Calculated properties

Q: What does PBEsol give for Ru$_2$GeSi (P2$_1$)?
A: The volume is 14 Å³/atom.

Task: estimate the PBEsol result for WMoIrCoCu$_4$ (Amm2) ((001)-plane biaxial strain: +1%).
Answer: volume 13 Å³/atom